The recoil ejection of F from the surface of aminated monoclinic HfO2(001), with 3.8 bridging NH2 and 3.8 bridging OH per nm², then modified (added HF: 5.7 per nm²) (kick along the outward normal to the F atom, which has 1 F-Hf bond to the surface and lies 2.32 Å below the highest atom, 1.06 nm² cell at 0 K) was studied in PBEsol on r2SCAN geometries (remark: not checked against measurements), where its frozen-atom removal energy (to take neutral F far away with every atom frozen) equals 7.58 eV.